- CdSnS3 (space group R-3), on the lattice of ZnSnS3: r2SCAN+D3(BJ) mean nearest-neighbor separation 2.507 Å, average distance from the Cd site to its 3 nearest neighbors 2.530 Å
- tetragonal Mg3Y2Lu (space group P4/mmm): MACE-MPA-0 (machine-learned potential) (remark: without LO-TO splitting) highest Γ-point phonon frequency 205 cm⁻¹
- rhombohedral In3Te (space group R-3m): HSE06 density of states within about 0.2 eV of the Fermi energy 0.342 states/eV per atom, ⟨vF⟩ 10.70 10⁵ m/s
- tetragonal CaZnW2O8 (space group I-4): PBEsol (remark: doubtful) reciprocal of the direction-averaged inverse hole effective mass 1.984 m0